| Crystal | Symmetry | Method | Result |
|---|---|---|---|
| MnH₂Br₆ | C2/c, #15 | hybrid DFT (HSE06) | size of the largest magnetic moment inside any manganese atomic sphere 3.49 Bohr magnetons; size of the largest magnetic moment inside any bromine atomic sphere 0.13 Bohr magnetons |
| Sr7ZrN6 | Pbcn | DFT (r2SCAN) | effective mass of electrons along the crystallographic b axis 0.41 m₀; me*[001] 0.41 m₀; electron effective mass me* along the a direction 0.45 m₀ |
| CeGaSbO6 | P-31c | DFT (r2SCAN) | V/N 12.5 Å^3/atom |
| C₉H₁₃ClN₂O₅ | P-1, #2 | r2SCAN+rVV10 | hole effective mass at 12° from the a axis 18 m₀; m* of holes at 14° from the c-axis 47 m₀ |
| RbGaSbH | P3m1, #156 | r2SCAN+rVV10 shifted to the HSE06 gap | ordinary refractive index at 589 nm 3.30; refractive index along the c axis at 589 nm 2.47 |
| Y₃NiPd₂ | P2₁/m, #11 | DFT (r2SCAN) | ΔHf -0.72 eV/atom |
| SrMg2Al9 | R-3m | DFT (r2SCAN) | ΔHf -0.06 eV/atom |
| AgAlBr₄ | P-42c, #112 | r2SCAN+rVV10 | E_above_hull 0.0 meV/atom; crystal binding energy relative to isolated atoms 3.12 eV/atom; theoretical density 3.96 g/cm3 |
| FeRuIr2 | Pmmm | DFT (r2SCAN) | V/N 13.6 Å^3/atom |
| BiCuSe2 | Pnma | r2SCAN+rVV10 | mean net atomic charge of Bi from Bader analysis 0.98 e; mean net atomic charge of Cu from Bader analysis 0.43 e; mean net atomic charge of Se from Bader analysis -0.70 e |
| Cs₂TiSe₂S | P-1, #2 | r2SCAN+rVV10 shifted to the HSE06 gap | refractive index n (λ → ∞) 2.07; ε_inf 4.28; real part of the complex refractive index at 589 nm 2.23; optical birefringence (λ → ∞) 0.239; Δn at 589 nm 0.313; optical absorption edge at 1 μm⁻¹ (direct transitions only) 2.32 eV |
| HfNiGe2 | P4/nmm | DFT (r2SCAN) | shear modulus μ 75.0 GPa; E-modulus 190 GPa; Poisson's ratio 0.27; theoretical density 10.1 g/cm3; modulus of hydrostatic compression 136 GPa; universal elastic anisotropy index 0.42 |
| ScZr₃N | P2₁/c, #14 | DFT (r2SCAN) | calculated band gap Eg 0.00 eV |
| Fr₂NaSbBr₆ | Fm-3m, #225 | r2SCAN+rVV10 | V/N 36.0 Å^3/atom |
| Ca₂InSn₃ | Cmmm, #65 | DFT (r2SCAN) | modulus of the indium nuclear quadrupole coupling e²Qq/h 184 MHz; highest zero-field quadrupole resonance frequency of the In nuclei 30.7 MHz |
| Ti₂PdPtCu₂Al₂ | P-4m2, #115 | DFT (r2SCAN) | abs. cross section per particle volume (small sphere in water, 400–700 nm) 15 μm²/μm³; abs. cross section per particle volume (small sphere in water, 700–1350 nm) 4.5 μm²/μm³ |